Simulation summary

crystal	case	method	remark	formation energy with Fermi level in mid gap [eV]	most stable charge with Fermi level in mid gap [e]
wurtzite InN	Y incorporated on the In sublattice (Y_In), using elemental reference phases for the atomic chemical potentials	r2SCAN with HSE06 band edges	an unsure finite-size correction; not checked against measurements	-3.10	0.00
sphalerite ZnTe	Ti incorporated on the Zn sublattice (Ti_Zn), using elemental reference phases for the atomic chemical potentials	rev-vdW-DF2 with HSE06 band edges	not checked against measurements	0.91	0.00